* rutile titanium dioxide, (Ga_Ti–Ga_Ti) defect complex, charge -1, spin 1/2, about C2 symmetry, nucleus: Ti with 6 O at 1.82 to 2.16 Å, 2.16 Å from the atom with the most spin: r2SCAN on HSE06 geometries (remark: this charge is never the stable one) CQ(⁴⁷Ti) -12.1 MHz, net unpaired spin inside the atomic Voronoi polyhedron -0.021 electrons
* AlN (aluminum nitride), (Ti_Al–Mg_Al) defect complex, charge +1, spin 1/2, about Cs symmetry, nucleus: Ti with 4 N at 1.88 to 1.93 Å, part of the defect, 4.99 Å from the atom with the most spin: DD-PBE0 on HSE06 geometries (remark: not checked against measurements) CQ(⁴⁷Ti) 11.7 MHz
* 4H-silicon carbide, (Ti_Si–P_Si) defect complex, 4H polytype, charge 0, spin 1/2, on the quasi-cubic site of Si and the quasi-cubic site of Si, about C1 symmetry, nucleus: Ti with 4 C at 2.02 to 2.11 Å, part of the defect and with the most spin: PBEsol on HSE06 geometries (remark: not checked against measurements) CQ(⁴⁷Ti) 24.4 MHz